Calculated properties

When Cu1 P1 S3 in P4<sub>2</sub>/mnm (external pressure of 2 GPa) is calculated with LDA, the hole mass (harmonic mean over directions) is 1.143 m_e.